Task: estimate the HSE06 result for an Al interstitial defect (Al$_{i}$) in CdMg$_3$Te$_4$ [P$\bar{4}$3m] (chemically ordered alloy).
Answer: nearest-neighbor Al-Te distance (charge state +3) 2.63 Å and nearest-neighbor Al-Cd distance (charge state -1) 2.53 Å